First-principles data

At the RPBE level, the (11-21) face of MoNiP [P-62m] shows an oxygen adsorption energy calculated with the RPBE functional of -1.03 eV, a nitrogen adsorption energy calculated with the RPBE functional of -1.10 eV and a difference in energy of adsorption (N minus O) at the GGA-RPBE level of -0.066 eV.
According to RPBE, the (100) surface of Y2RhZn [P21/m] has an oxygen adsorption energy calculated with the RPBE functional of -1.934 eV.
At the RPBE level, the (10-14) face of WNiP2 [P6_3/mmc] shows an oxygen adsorption energy calculated with the RPBE functional of -0.59 eV, a nitrogen adsorption energy calculated with the RPBE functional of -0.43 eV and a difference in energy of adsorption (N minus O) at the GGA-RPBE level of 0.158 eV.
According to RPBE, the (110) face of B2 RhGa [Pm-3m] has an oxygen adsorption energy calculated with the RPBE functional of 0.99 eV, a DFT-RPBE CO adsorption energy of -1.41 eV and a RPBE adsorption energy of O relative to that of CO of 2.40 eV.